Calculated properties

formula & symmetry & case & theory & remark & result & experimental value \\
\hline
trigonal MgHgZnTe$_{3}$ & No. 156 & (11$\bar{2}$0) face, 9.0 Å thick film & PBE+D3 & doubtful: it includes the strain energy of another functional's geometry & surface energy 0.34 J/m2 & - \\
beta-Ge$_{3}$N$_{4}$ & - & (0001) face, 7.7 Å thick film & PBE+D3(BJ) & - & electron affinity 5.05 eV & - \\
Ti2W3 & C2/m & (100) surface, 6.4 Å film & PBE & doubtful: it includes the strain energy of another functional's geometry & surface energy 3.45 J/m2 & - \\
MgO & - & film with its surfaces parallel to the (110) planes, film thickness ~12 Å & HSE06@PBE & - & ionization potential 5.98 eV & - \\
Mg2GeSiO6 & R3 & neutral Si-on-Mg antisite (site 2 of 2), 40-atom cell, from the pure elements & PBEsol & - & formation energy 5.67 eV & - \\
orthorhombic ScNbB$_{4}$ & No. 47 & - & PBE & - & density of states within about 0.4 eV of the Fermi level 0.133 states/eV per atom & - \\
trigonal Al$_{2}$NP & No. 156 & (11$\bar{2}$0) face, 3.5 Å thick film & PBEsol & - & ionization potential 5.73 eV & - \\
Ga2SeS & Pmn21 & (100) surface, 7.5 Å film & PBEsol & - & ionization potential 5.73 eV & - \\
In2GaSb3 & P3m1 & - & PBE & - & lattice constant a 4.596 Å; lattice constant c 11.27 Å & - \\
Ga2PN & C2/m & - & LDA & doubtful: it includes the strain energy of another functional's geometry & energy of mixing from GaP and GaN in the R-3m structure -24.97 meV/atom & - \\
monoclinic Hf$_{3}$SnZr$_{4}$S$_{16}$ & No. 12 & - & PET-MAD-S 1.6+D3(BJ) (machine-learned potential) & - & volume 22.7 Å³/atom & - \\
ScInGa2O6 & Cm & - & MACE-MPA-0+D3(BJ) (machine-learned potential) & - & bulk modulus 111 GPa & - \\
In4P3As & Cm & (010) surface, 4.2 Å film & PBEsol & - & ionization potential 5.52 eV & - \\
tetragonal Na$_{3}$VO$_{4}$ & No. 121 & (100) face, 12.5 Å thick film & HSE06 & - & computed band gap 3.87 eV & - \\
W & - & film with its surfaces parallel to the (111) planes, film thickness ~7 Å & r2SCAN+rVV10 & - & density of states within about 0.2 eV of the Fermi level 0.896 states/eV per atom & - \\
HfSn3O8 & C222 & N substituting for O (site 3 of 3), 12.5% N & r2SCAN+rVV10 & - & net spin moment of the cell 1 μB; largest spin moment on one atom 0.628 μB & - \\
NiSi2 & Fm-3m & - & r2SCAN & - & density of states within about 0.2 eV of the Fermi level 0.271 states/eV per atom; mean Fermi velocity 6.649 10⁵ m/s & - \\
tetragonal ordered Hf$_{0.75}$Zr$_{0.25}$N & No. 123 & neutral V$_{\mathrm{Zr}}$, cell size N$_{atoms}$ = 32 & r2SCAN & - & mean outward shift of the defect site's first shell of neighbours 0.046 Å; largest shift of a host atom 0.080 Å & - \\
monoclinic In$_{2}$GaAlSb$_{2}$As$_{2}$ & No. 8 & - & PET-OMAD-S (machine-learned potential) & - & formation energy -0.15 eV/atom & - \\
NbWTe4 & P-6m2 & neutral Nb interstitial, 24-atom cell, from the pure elements & r2SCAN+rVV10 & doubtful: it includes the strain energy of another functional's geometry & formation energy 1.16 eV & - \\
ZrSiO$_{4}$ & - & film with its surfaces parallel to the (001) planes, about 13 Å thick, with sulfur in place of the outermost oxygen & PBE & - & ionization potential 5.89 eV & - \\
Mg4P2Se & P4/mmm & Cl substituting for Se, 1 in 4 & LDA & - & lattice constant a 5.293 Å; lattice constant c 5.114 Å; mean distance from the doped site to its 6 nearest neighbours 2.661 Å; change in volume per atom -0.573 % & - \\
tetragonal NbNiSi & No. 131 & (101) face, 6.6 Å thick film & AM05 & - & work function 3.14 eV & - \\
tetragonal Fe$_{2}$As & - & - & PBE & - & lattice constant a 3.669 Å; lattice constant c 5.786 Å; density 7.955 g/cm³; mean distance to the nearest neighbour 2.405 Å; shortest distance between two atoms 2.393 Å & a = 3.63, c = 5.97 Å (Cu2Sb type) \\
SnSi3 & P-3m1 & (10-10) surface, 7.0 Å film, hydrogen-capped & MACE-MPA-0 (machine-learned potential) & - & surface energy relative to the bulk and H2 molecules 0.065 J/m² & - \\
rhombohedral NiFe & No. 166 & (11$\bar{2}$0) face, 7.6 Å thick film & r2SCAN & - & density of states within about 0.2 eV of the Fermi level 0.869 states/eV per atom; spin polarisation near the Fermi level -68.02 %; largest spin moment on one atom 3.173 μB & - \\
cubic WC & No. 216 & - & r2SCAN & - & computed band gap 0.00 eV & WC (P-6m2): band gap 0 eV (a metal, no gap) \\
chalcopyrite AgGaS$_{2}$ & - & (110) face, 4.1 Å thick film & PBE & - & mean distance to the nearest neighbour 2.285 Å; distance between the film's outermost nuclei 3.134 Å; shortest distance between two atoms 2.220 Å & - \\
MnP-type NiSi & - & (001) face, 11.2 Å thick film & PBE & - & work function 4.44 eV & NiSi (Pnma): work function 4.84 eV (approximate value) \\
orthorhombic C & No. 69 & neutral V$_{\mathrm{C}}$, cell size N$_{atoms}$ = 24 & r2SCAN+rVV10 & doubtful & net spin moment of the cell 2.002 μB & - \\
monoclinic ordered Hf$_{0.5}$Zr$_{0.5}$O$_{2}$ & No. 11 & (010) face, 7.2 Å thick film & HSE06@PBE & - & computed band gap 5.51 eV & - \\
CdHgSeTe & R3m & - & PET-OMat-S (machine-learned potential) & - & bulk modulus 37 GPa & - \\